{"compound": "intermetallic ScTi₂", "space_group": "P6/mmm", "method": "DFT (r2SCAN)", "net magnetic moment μ [μB per atom]": 0.00}
{"compound": "V2BeSi3", "space_group": "C2221", "method": "DFT (r2SCAN)", "net magnetic moment μ [μB per atom]": 0.00}
{"compound": "AsCuO₄Zn", "space_group": "P3₁", "method": "r2SCAN+U", "net magnetic moment μ [μB per atom]": 0.00}
{"compound": "intermetallic TaPdPt₂", "space_group": "I4/mmm", "method": "DFT (r2SCAN)", "net magnetic moment μ [μB per atom]": 0.00}
{"compound": "NaGa4Al7O16", "space_group": "P63/mmc", "method": "DFT (r2SCAN)", "net magnetic moment μ [μB per atom]": 0.00}
{"compound": "lead cadmium oxide Pb₃Cd₂O₈", "space_group": "P4₃32", "method": "DFT (r2SCAN)", "net magnetic moment μ [μB per atom]": 0.00}
{"compound": "potassium copper sulfide KCuS₂", "space_group": "Cmcm", "method": "DFT (r2SCAN)", "net magnetic moment μ [μB per atom]": 0.00}
{"compound": "titanium niobium boride TiNb₂B₄", "space_group": "Immm", "method": "DFT (r2SCAN)", "net magnetic moment μ [μB per atom]": 0.00}